gaseous CH2FCl⁻, doublet, in loosely held pieces, anion of: chlorofluoromethane by ωB97X-D3(BJ) -> Hirshfeld spin on F 0.12, Hirshfeld spin on Cl 0.00
gaseous CFClI2⁻, doublet, anion of: chlorofluorodiiodomethane by ωB97X-D3(BJ) -> Hirshfeld spin on F 0.03, Hirshfeld spin on Cl 0.07, min. Hirshfeld spin on one I atom 0.15, highest Hirshfeld spin population among the iodine atoms 0.41